Computed values

compound & symmetry & case & functional & remark & result \\
\hline
the third transition state in the aqueous cleavage of the Si-C bond of SiF3-CH3 (a cluster model of a low-k organosilicate) by HF2⁻ & - & 2 further explicit waters, etchant at 1 mol/L, associative path; at this point: Si-C breaks and H transfer & B3LYP-D4/C-PCM & - & Si-C distance (bond to the leaving group) 2.191 Å; magnitude of the imaginary frequency 1275 cm-1 \\
wurtzite Al0.83Sc0.17N with Y on 12.5% of the cation sites & - & stress-free, one quasi-random Al34Sc8Y6N48 cell & LDA & - & static permittivity perpendicular to c (at fixed strain) 9.95; static permittivity along c (at fixed strain) 13.44 \\
amorphous SiO2 with 4.1 OH per nm² & - & C atom (in C7H8OSi; bonded to 3 H and O) of the adsorbed product of the step O-H* + O-SiPh(OMe)2* → (O)2SiPh(OMe)* + MeOH (earlier: SiPh(OMe)3 binds at O-H and loses OMe as MeOH), coverage 0.69 per nm² & HSE06 ΔSCF on r2SCAN+rVV10 geometries & not checked against measurements; one small patch, and a learned potential made the glass; the surface is metastable, as it has a lower form; the product may have lower forms & core-level C 1s binding-energy shift (relative to C bonded to 3 H and O in gaseous SiPh(OMe)3) 0.15 eV \\
fluorinated α-Al2O3(0001), with 15.3 bridging F per nm², after replacing 2.9 O per nm² by 2 F each & - & 1.37 nm² cell & r2SCAN+rVV10 & a rebuilt layer, which a real surface needn't reach; from a provisional projection & mean ICOHP of the intact back bonds to F, O before the modification (surface Al bonded to 1 F of the added atoms) -4.73 eV; mean ICOHP of the intact back bonds to F, O after the modification (surface Al bonded to 1 F of the added atoms) -4.90 eV \\
gaseous Si(NMe2)3(OiPr) & - & name: tris(dimethylamino)(isopropoxy)silane & PBE0-D3(BJ)//ωB97X-D3(BJ) & not checked against measurements & vertical ionization energy 7.37 eV; adiabatic ionization energy 6.91 eV \\
electron-impact cracking of InHCl$_{2}$ gas to InCl$_{2}$⁺ + H + 2e⁻ & - & - & CCSD(T)//ωB97X-D3(BJ) & not checked against measurements & thermochemical threshold energy at 0 K 11.00 eV \\
gas-phase protolytic ligand exchange between IrF$_{6}$ and (CH$_{3}$)$_{3}$CNH$_{2}$ forming Ir((CH$_{3}$)$_{3}$CNH)F$_{5}$ and HF & - & - & transition-state theory with Eckart tunneling on ωB97M-V//ωB97X-D3(BJ) & this method missed its lab check on rates; needs a change of spin, so may be far slower; strong spin-orbit coupling is left out & log10 of the reaction probability per collision (100 °C, quartet path, high-pressure limit) -8.2; log10 of the reaction probability per collision (200 °C, quartet path, high-pressure limit) -7.3; log10 of the reaction probability per collision (300 °C, quartet path, high-pressure limit) -6.6; log10 of the reaction probability per collision (400 °C, quartet path, high-pressure limit) -6.2 \\
reaction PFBr$_{2}$(g) → PBr$_{2}$(g) + F(g) & - & - & CCSD(T)//ωB97X-D3(BJ) & not checked against measurements & bond dissociation energy at 0 K 4.86 eV \\
RuTi & Pm$\bar{3}$m, no. 221 & migration of the Ti vacancy, self-diffusion, chemical potential range limited by elemental solids or spontaneous vacancy formation, neighboring compounds on the phase diagram disregarded & RPBE on r2SCAN geometries & the same calculation in r2SCAN missed its lab check; diffusion in real samples may be far faster & activation energy of diffusion with equilibrium vacancies (Ru-rich) 4.35 eV; activation energy of diffusion with equilibrium vacancies (Ti-rich) 5.83 eV \\
Ge-doped 4H-SiC (P6₃mc, 3.0×10²¹ cm⁻³, 6.25% of C sites substituted) & - & neutral dopants periodically arranged on hexagonal sites (4 Si neighbors, symmetry 3m), undoped lattice constants from r2SCAN, SOC omitted & HSE06 on r2SCAN geometries & not checked against measurements & computed band gap of the undoped host 3.137 eV \\
PH$_{2}$(ads) → PH(ads) + H(ads) on Si-terminated NiSi$_{2}$(111) & - & - & r2SCAN+rVV10//rev-vdW-DF2 & not checked against measurements & reaction energy (each species adsorbed separately) -0.18 eV \\
interstitial Ti inside the layer in free-standing monolayer InSe & - & - & HSE06 & the same atoms are lower as another defect; such sites, shapes and spins missed their lab check & net spin moment (charge +2) 2 μB; distance from the Ti atom to its nearest neighbour, Se (charge +2) 2.48 Å; Bader charge of the Ti atom (charge +2) 1.08 e; net spin moment (charge +1) 3 μB; distance from the Ti atom to its nearest neighbour, Se (charge +1) 2.43 Å; Bader charge of the Ti atom (charge +1) 0.94 e \\